First-principles data

With r2SCAN meta-GGA, we obtain for zinc-blende InSb(110) surface (F-43m) (11.5 Å film) an ionization potential of 4.7 eV. In the lab, it shows an ionisation energy of 4.77 eV (single crystal, (110) face, photoelectric threshold).
Calculations on a 2D slab of rhombohedral Sb<sub>2</sub>SeTe<sub>2</sub> (R3m) (1 layer) with HSE03 (remark: doubtful) yield an ionization potential of 5.6 eV.
With HSE06@PBE, we obtain for rhombohedral AlBN<sub>2</sub>(11-20) surface (R3m) (7.1 Å film) an ionization potential of 5.7 eV.
Calculations on orthorhombic MgGeN<sub>2</sub>(100) surface (5.5 Å film) with WC yield an ionization potential of 4.7 eV.
Calculations on a (100) slab of KAuCl4 (potassium tetrachloroaurate(III)) (I4/mcm, #140) (t_film = 7.1 Å) with PW91 yield an ionization potential of 6.8 eV.
With r2SCAN meta-GGA, we obtain for monoclinic Li<sub>3</sub>Al<sub>2</sub>GaO<sub>6</sub>(010) surface (C2/m) (4.3 Å film) an ionization potential of 5.7 eV.
Calculations on rock-salt CsCl(001) surface (Fm-3m) (13.8 Å film) with vdW-DF-C09 yield an ionization potential of 5.5 eV. Experimentally, CsCl (Pm-3m) has an ionisation energy of 7.71 eV (photoelectric threshold).
Calculations on the (11-20) surface of MgCd2SeTe2 (P3m1) (6.8 Å film) with WC yield an ionization potential of 5.5 eV.
With DFT-LDA, we obtain for the (11-20) surface of PbGeCSi (P3m1) (3.8 Å film) an ionization potential of 4.9 eV.
Calculations on monoclinic Cd<sub>3</sub>ZnS<sub>2</sub>Se<sub>2</sub>(010) surface (Cm) (10.4 Å film) with HSE06@PBE yield an ionization potential of 6.4 eV.
Calculations on the (111) surface of Li2O (Fm-3m) (8.0 Å film) with DFT (PBE) yield an ionization potential of 3.9 eV.
With HSE06 hybrid DFT, we obtain for a sheet of Ga8TeSe3S4 (remark: doubtful) an ionization potential of 6.3 eV.
Calculations on rutile GeO<sub>2</sub>(001) surface (5.8 Å film) with revTPSS yield an ionization potential of 8.2 eV.
With DFT (PBE), we obtain for anatase HfO<sub>2</sub>(001) surface (I4<sub>1</sub>/amd) (7.8 Å film) an ionization potential of 5.9 eV.
With PBE+D3(BJ), we obtain for the (110) surface of zinc-blende CdSe (F-43m) (13.1 Å film) an ionization potential of 5.7 eV. In experiments on CdSe (wurtzite, P63mc), the ionisation energy is 6.62 eV ((110) face, photothreshold).
With HSE06@PBE, we obtain for a (010) slab of ZrSiN<sub>2</sub>F<sub>2</sub> (about 7 Å thick (on the ordered crystal's own axes), with Cl for the outermost F) an ionization potential of 6.7 eV.
Calculations on trigonal Cd<sub>2</sub>SSe(11-20) surface (P3m1) (8.6 Å film) with DFT (PBE) yield an ionization potential of 6.0 eV.
Calculations on tetragonal LiBeAs(100) surface (P4/nmm) (5.6 Å film) with DFT (PBE) yield an ionization potential of 4.2 eV.
Calculations on a sheet of In2TeSe (R3m) (3 layers) with PBEsol+D3(BJ) (remark: doubtful) yield an ionization potential of 4.9 eV.
Calculations on a (0001) slab of Rh<sub>2</sub>S<sub>3</sub> (about 8 Å thick, with Al for the outermost Rh) with DFT (PBE) yield an ionization potential of 6.1 eV.
With DFT-LDA, we obtain for orthorhombic Ag<sub>2</sub>S(100) surface (Cmcm) (4.7 Å film) an ionization potential of 5.9 eV.
Calculations on monoclinic ScLuO<sub>3</sub>(001) surface (C2/m) (17.6 Å film) with DFT (PBE) yield an ionization potential of 6.1 eV.
Calculations on tetragonal Cd<sub>2</sub>ZnS<sub>2</sub>Se(100) surface (I-4m2) (4.1 Å film) with r2SCAN+D4 yield an ionization potential of 5.9 eV.
With DFT (PBEsol), we obtain for orthorhombic AgAlO<sub>2</sub>(010) surface (Pna2<sub>1</sub>) (10.3 Å film) an ionization potential of 6.0 eV.